## Ga2Mo2C (space group No. 194), ε_[0001] = +0.8%, uniaxial
r2SCAN results
average strain perpendicular to the loading direction: -0.279 %

## chalcopyrite GaAgTe2, ε_[110] = -1%, uniaxial
HSE06 results
average strain perpendicular to the loading direction: 0.317 %

## Zn3In2Se6 (space group R3), +1.5% uniaxial strain along [11-20]
HSE06 results
average strain perpendicular to the loading direction: -0.421 %

## In4AlP4Sb (space group R3m), -1% uniaxial strain along [0001]
r2SCAN results
average strain perpendicular to the loading direction: 0.241 %

## Hf3B2N (space group No. 164), ε_[0001] = +1.2%, uniaxial
r2SCAN results
average strain perpendicular to the loading direction: -0.292 %

## AlB2-type CrB2 (space group P6/mmm), -1% uniaxial strain along [0001]
PBEsol results
average strain perpendicular to the loading direction: 0.189 %

## rosiaite-type PbSb2O6, ε_[1-100] = -0.75%, uniaxial
PBEsol results
average strain perpendicular to the loading direction: 0.288 %

## TlCs2Cl5 (space group No. 107), ε_[110] = +0.75%, uniaxial
HSE06 results
average strain perpendicular to the loading direction: -0.270 %

## IrErSi3 (space group No. 107), ε_[001] = +0.8%, uniaxial
PBEsol results
average strain perpendicular to the loading direction: -0.281 %

## Hg5MgTe6 (space group No. 156), ε_[11-20] = +1%, uniaxial
r2SCAN results
average strain perpendicular to the loading direction: -0.355 %

## Co2IrTi3 (space group No. 164), ε_[1-100] = +1%, uniaxial
PBEsol results
average strain perpendicular to the loading direction: -0.340 %

## Al4CoU (space group No. 189), ε_[0001] = +2%, uniaxial
PBEsol results
average strain perpendicular to the loading direction: -0.545 %

## MgCaSb (space group No. 139), ε_[001] = -1%, uniaxial
r2SCAN results
average strain perpendicular to the loading direction: 0.139 %

## Sn5SSe3Te (space group No. 107), ε_[001] = -1%, uniaxial
HSE06 results
average strain perpendicular to the loading direction: 0.058 %

## CoPtO2 delafossite, ε_[0001] = +1.5%, uniaxial
r2SCAN results
average strain perpendicular to the loading direction: -0.408 %

## TlSe-type In0.5Ga0.5Se, ε_[110] = +1.6%, uniaxial
r2SCAN results
average strain perpendicular to the loading direction: -0.390 %

## GaZnNi4Hf2 (space group No. 164), ε_[1-100] = -1.6%, uniaxial
r2SCAN results
average strain perpendicular to the loading direction: 0.563 %

## Cu2VGe (space group No. 139), ε_[110] = -2%, uniaxial
r2SCAN results
average strain perpendicular to the loading direction: 0.588 %

## Al3InAs2P2 (space group No. 156), ε_[11-20] = -0.5%, uniaxial
HSE06 results
average strain perpendicular to the loading direction: 0.124 %

## Ir2SrP2 (space group No. 139), ε_[110] = +1.5%, uniaxial
r2SCAN results
average strain perpendicular to the loading direction: -0.388 %

## CdYbLi (space group No. 187), ε_[11-20] = -4.5%, uniaxial
r2SCAN results
average strain perpendicular to the loading direction: 1.683 %

## GaNiSc (space group No. 189), ε_[1-100] = +1.5%, uniaxial
r2SCAN results
average strain perpendicular to the loading direction: -0.528 %

## LaCuO3 (space group R-3c), -1% uniaxial strain along [11-20]
r2SCAN results
average strain perpendicular to the loading direction: 0.354 %

## Sc2Mg2O5 (space group No. 194), ε_[1-100] = -1.5%, uniaxial
HSE06 results
average strain perpendicular to the loading direction: 0.521 %

## Zr6N (space group P-31m), -0.5% uniaxial strain along [11-20]
r2SCAN results
average strain perpendicular to the loading direction: 0.137 %

## AlNaSe2 (space group No. 122), ε_[110] = -0.8%, uniaxial
HSE06 results
average strain perpendicular to the loading direction: 0.386 %

## GaTlSSe (space group No. 186), ε_[11-20] = +3.6%, uniaxial
HSE06+D3 results
average strain perpendicular to the loading direction: -0.908 %

## RhKSe2 (space group No. 166), ε_[0001] = +2%, uniaxial
HSE06 results
average strain perpendicular to the loading direction: -0.376 %

## Fe7Sn (space group I4/mmm), -3% uniaxial strain along [001]
PBEsol results
average strain perpendicular to the loading direction: 1.260 %

## β-CuCNS (space group No. 186), ε_[1-100] = -0.8%, uniaxial
PBEsol results
average strain perpendicular to the loading direction: 0.246 %

## Ba6SiGeO2 (space group No. 121), ε_[110] = +3%, uniaxial
r2SCAN results
average strain perpendicular to the loading direction: -0.667 %

## SnIn4Au2 (space group No. 107), ε_[001] = -3.6%, uniaxial
r2SCAN results
average strain perpendicular to the loading direction: 1.792 %